Computed values

Calculations on a neutral Sn vacancy (site 2 of 2) in a sheet of NbSn3S8 (36-atom cell) with GGA-PBEsol yield a vacuum work function of 6.3 eV.

With r²SCAN, we obtain for an arsenic atom occupying a nitrogen lattice site (AsN) in AlGa3N3P (R3m) (doped with 8.33% arsenic) an a-axis length of 6.757 Å, a lattice parameter c of 8.334 Å, a ⟨d⟩ from the doped site to its 4 NNs of 2.367 Å and an atomic volume change ΔΩ/Ω_0 of 4.453 %.

Calculations on neutral antisite gold on the platinum sublattice (AuPt) in AuBa6Pt2 (P-31m) (27-atom supercell) with r²SCAN yield an average outward displacement of the defect's nearest neighbors of 0.119 Å and a maximum atomic displacement in the host lattice of 0.121 Å.

With SOGGA, we obtain for a (100)-oriented surface of CrB-type manganese monoboride (5.8 Å slab) a vacuum work function of 4.3 eV.